Computed values

Task: estimate the PBEsol result for PtFeCo3Ni3 (C2/m, no. 12).
Answer: average distance from Ni to its 12 nearest neighbors 2.510 Å and average distance from Co to its 12 nearest neighbors 2.510 Å

Task: estimate the PBEsol result for RhCoNi3 (Imm2, no. 44).
Answer: average distance from Ni to its 12 nearest neighbors 2.507 Å

Task: estimate the PBEsol result for FeCo2Ni3Pd2 (Pm).
Answer: average distance from Ni to its 12 nearest neighbors 2.549 Å and average distance from Pd to its 12 nearest neighbors 2.548 Å

Q: What does LDA give for Fe3NiAu4 (P2/m, no. 10)?
A: The average distance from Ni to its 12 nearest neighbors is 2.686 Å and the average distance from Au to its 12 nearest neighbors is 2.714 Å.

Q: What does PBE give for NiPt3Pd2Au2 (Fmm2, no. 42)?
A: The average distance from Ni to its 12 nearest neighbors is 2.800 Å.